First-principles data

rev-vdW-DF2 run on a parallel bilayer of CdI2-type ZnBr2 on PtSe2 in AbC BcA stacking, sites lettered from the bottom, anions in capitals, strained to a common lattice (remark: not checked against measurements) finished: electrostatic potential step (vacuum above minus below) = 165.9 mV, interlayer shear mode of rigid layers = 14.0 cm-1, interlayer breathing mode of rigid layers = 27.3 cm-1
rev-vdW-DF2 run on parallel bilayer of GaSe-type AlSe on PtSe2 midway between AbC AbbA and AbC BccB stacking, sites lettered from the bottom, anions in capitals, strained to a common lattice (remark: not checked against measurements) finished: electrostatic potential step (vacuum above minus below) = 204.9 mV
HSE06-D3(BJ) on r²SCAN+rVV10 geometries run on 6L MoS2 stack with AbA BcB CaC BcB AbA BcB stacking, sites lettered from the bottom, anions in capitals (remark: not checked against measurements) finished: electrostatic potential step (vacuum above minus below) = -49.4 mV, out-of-plane 2D polarization (positive upward) = -0.437 pC/m
HSE06-D3(BJ) on r²SCAN+rVV10 geometries run on bilayer of GaSe-type GaInS2 (S-In-Ga-S from the bottom) on PtSe2 in AbC BccB stacking, sites lettered from the bottom, anions in capitals, strained to a common lattice (remark: not checked against measurements) finished: electrostatic potential step (vacuum above minus below) = 448.4 mV
HSE06-D3(BJ) on r²SCAN+rVV10 geometries run on parallel bilayer of GaSe-type AlSe on SnS2 in AbC CaaC stacking, sites lettered from the bottom, anions in capitals, strained to a common lattice (remark: not checked against measurements) finished: electrostatic potential step (vacuum above minus below) = -4.8 mV
HSE06-D3(BJ) on r²SCAN+rVV10 geometries run on parallel bilayer of CdI2-type ZnBr2 on GaSe in AbbA AbC stacking, sites lettered from the bottom, anions in capitals, strained to a common lattice (remark: not checked against measurements) finished: electrostatic potential step (vacuum above minus below) = 27.1 mV
rev-vdW-DF2 run on ZnBr2 (CdI2 type) on ZrSe2 as a parallel bilayer in the eclipsed AbC AbC stacking, sites lettered from the bottom, anions in capitals, strained to a common lattice (remark: not checked against measurements) finished: electrostatic potential step (vacuum above minus below) = 113.5 mV, interlayer shear mode of rigid layers = 15.8 cm-1, interlayer breathing mode of rigid layers = 30.4 cm-1
rev-vdW-DF2 run on vdW heterobilayer (top layer MgBr2, bottom layer HfSe2, 0° twist, AbC AbC stacking), sites lettered from the bottom, anions in capitals, strained to a common lattice (remark: not checked against measurements) finished: electrostatic potential step (vacuum above minus below) = 130.4 mV, interlayer shear mode of rigid layers = 14.8 cm-1, interlayer breathing mode of rigid layers = 29.6 cm-1